Calculated properties

Compound, Case, Theory, Remark, Result
β-gallium(III) oxide, "Hf_Ga–Va_O, mean bond lengths 2.00 Å to the 6 O neighbours of the Ga site and 1.87 Å to the 3 Ga neighbours of the O site, net magnetization 1 μB at charge +2 and 0 μB at charge +1, metastable configuration of charge +2", HSE06 hybrid DFT, "one charge is never the lowest (negative U); the pair isn't bound at some charges; from an extrapolated curve; such barriers missed their lab check, and real ones can be far lower", classical capture barrier from the configuration-coordinate curves (electron capture at charge +2) 0.28 eV
a-GeSe, "reaction Ge-Se + CH3OH → Ge-OCH3 + H-Se of one molecule with one Ge-Se bond, at one 2.41 Å bond picked for a low transition state and for a low product, with the attacked Ge bonded to 1 Se and 3 Ge, and the leaving Se to 2 Ge at an angle of 113° to the bond", PBE0-D3(BJ) on r2SCAN+rVV10 geometries, "barely checked against measurements; a learned potential made the glass; probably about 0.2 eV too low, to judge by coupled cluster on molecules; the attacked bond doesn't fully break", transition-state energy (relative to the free gas and the empty glass) 1.00 eV; activation barrier (from the molecule's lowest state beside the bond) 1.79 eV